Formula	Symmetry	System	Functional	Remark	Result	measured
tetragonal ordered Zr0.5Ti0.5CoCuIn	#115	-	DFT-PBEsol	-	lowest optical phonon at the zone centre (negative if imaginary) 62.93 cm⁻¹	-
orthorhombic Y2Ag2Ga	#65	-	HSEsol	-	volume 22 Å³/atom	-
tetragonal MgScTi	#129	keeping the MgScZr lattice	DFT-HSE06	-	density of states within about 0.2 eV of the Fermi level 0.803 states/eV per atom	-
monoclinic Fe3Ni5	#10	-	DFT-PBEsol	-	density of states within about 0.4 eV of the Fermi level 1.007 states/eV per atom; spin polarisation near the Fermi level -45.79 %; shear modulus (Hill average) 97.84 GPa; Young's modulus (Hill average) 255.4 GPa; highest zone-centre vibration of the computed cell 292.0 cm⁻¹; largest spin moment on one atom 2.664 μB	-
monoclinic ordered MgSi0.5Ge0.5O3	#12	-	DFT-r2SCAN	-	formation energy -2.5 eV/atom	-
ScInN2	P3m1	at 4 GPa	DFT (LDA)	-	calculated smallest direct gap 1.715 eV	-
tetragonal RbTl2NbSe4	#121	-	MACE-MPA-0 (machine-learned potential)	-	volume 33 Å³/atom	-
Zr4CN	I-4m2	on the lattice of Ti4CN	DFT-HSE06	-	calculated band gap 0.0 eV	-
monoclinic ordered GaAlTe2.5Se0.5	#8	-	PET-OMat-S+D3(BJ) (machine-learned potential)	-	volume 27 Å³/atom	-
tetragonal MgB2GeN4	#121	-	DFT-PBEsol	without LO-TO splitting	highest zone-center phonon frequency 922 cm-1	-
trigonal Sr2H3Br	#164	-	BLYP	doubtful	mean electron effective mass 0.70 m_e	-
Na3Ag3Sb2	R-3m	-	PET-OMat-S (machine-learned potential)	-	elastic constant C44 5.84 GPa; Poisson's ratio (Hill average) 0.363; longitudinal speed of sound in a polycrystal 2.728 km/s; transverse speed of sound in a polycrystal 1.266 km/s; elastic Debye temperature 142.7 K	-
rhombohedral Mg2IrCu3	#166	-	DFT-HSE06	-	density of states within about 0.4 eV of the Fermi level 0.308 states/eV per atom	-
cubic MgF2	#205	-	DFT-r2SCAN	-	lowest optical phonon at the zone centre (negative if imaginary) 128.0 cm⁻¹; mean lattice thermal conductivity at 300 K 10.28 W/(m K); mean lattice thermal conductivity at 300 K with a single isotope of each element 10.39 W/(m K)	MgF2 (P42/mnm): thermal conductivity 15 W/(m K) (293 K)
tetragonal ordered LaW2Si0.5Ge1.5C	#107	+1.6% [110] uniaxial strain	rev-vdW-DF2	-	density of states within about 0.4 eV of the Fermi level 0.452 states/eV per atom	-
rhombohedral CdPb3SeTe3	#160	-	DFT-r2SCAN	-	volume 32 Å³/atom	-
Sb3Ga2PAs4	Imm2	-	DFT (LDA)	-	density of states within about 0.2 eV of the Fermi level 0.321 states/eV per atom	-
trigonal ordered MoAs1.75P0.25	#156	-	PET-OMAD-S (machine-learned potential)	-	formation energy -0.1 eV/atom	-
wurtzite MgSe	P63mc	+0.75% biaxial strain in the (11-20) plane	PBEsol+SOC	-	calculated band gap 2.4 eV	unstrained MgSe (zincblende, F-43m): band gap 4.0 eV
R-Nb2O5	-	-1% [001] uniaxial strain	DFT-HSE06	-	calculated smallest direct gap 4.485 eV; energy relative to the unstrained cell 0.875 meV/atom; uniaxial stress, positive in tension -2.117 GPa	unstrained Nb2O5 (orthorhombic, Pbam): band gap 3.5 eV
rhombohedral BaAg4As2	#166	-	DFT-r2SCAN	-	density of states within about 0.2 eV of the Fermi level 0.085 states/eV per atom	-
K2NiF4-type Ca2SiO4	-	-	DFT (LDA)	-	calculated band gap 4.2 eV	-
orthorhombic ordered TiNbSe0.5S0.5	#74	+1.12% shear deformation between [010] and [001]	HSE06+D3(BJ)	-	calculated band gap 0.0 eV	-
tetragonal CsP3	#140	-	r²SCAN+D3(BJ)-ATM	-	volume 37 Å³/atom	-